Crystal	Symmetry	Theory	Result
IrSr2O5 (0 0 1) surface	Pnma, orthorhombic	r²SCAN	ionization potential 3.71 eV
Cu3BiO4	Pmmn, orthorhombic	r2SCAN+rVV10	energy of formation -0.84 eV per atom